At the DFT-r2SCAN level, monoclinic CsTlHgS2 (P2/c) shows an enthalpy of formation of -0.70 eV atom⁻¹.

According to DFT-HSE06, orthorhombic Na2VI3F (Immm) has a V/N of 28.9 Å^3/atom.